## intermetallic AuInSn in C2/m
DFT (r2SCAN) results
volume per atom: 24.7 Å³ per atom

## HoCo2Si2 (holmium cobalt silicide) in I4/mmm, no. 139
DFT-PBEsol results
volume per atom: 14.1 Å³ per atom

## intermetallic Hf<sub>3</sub>Rh<sub>4</sub>Pt in P4/mmm
MACE-MPA-0 (machine-learned potential) results
volume per atom: 16.5 Å³ per atom

## intermetallic Nb<sub>5</sub>Au in P2/m
DFT-PBEsol results
volume per atom: 17.3 Å³ per atom

## CaNbBi2O8 in Cmmm
SevenNet-0 (machine-learned potential) results
volume per atom: 14.4 Å³ per atom

## TlIO<sub>4</sub> (thallium(I) periodate) in I4<sub>1</sub>/a
DFT (r2SCAN) results
volume per atom: 18.4 Å³ per atom

## CoAgAl5 in Cm
DFT-PBEsol results
volume per atom: 15.0 Å³ per atom

## Ni2CuIn2 in P-3m1
DFT (r2SCAN) results
volume per atom: 15.8 Å³ per atom

## Ti2Nb4Ni9 in Cm
DFT (r2SCAN) results
volume per atom: 13.1 Å³ per atom

## Sc<sub>3</sub>Se (scandium selenide) in Cmcm
r2SCAN+D3(BJ)-ATM+SOC results
volume per atom: 21.0 Å³ per atom

## intermetallic Zr<sub>2</sub>Nb<sub>9</sub> in C2/m
DFT (LDA) results
volume per atom: 17.9 Å³ per atom

## intermetallic Ru<sub>3</sub>PtNi<sub>2</sub> in Pmma
DFT (r2SCAN) results
volume per atom: 12.9 Å³ per atom

## AlIn7P2Sb6 in Pm
PET-OMat-S (machine-learned potential) results
volume per atom: 33.1 Å³ per atom

## Rb6Tl3As2P in C2
DFT (r2SCAN) results
volume per atom: 39.4 Å³ per atom

## Ga<sub>2</sub>Tl<sub>2</sub>S<sub>3</sub>Te in Pm
DFT (r2SCAN) results
volume per atom: 25.9 Å³ per atom

## TiMo3Ge8 in Pm
DFT-PBEsol results
volume per atom: 15.7 Å³ per atom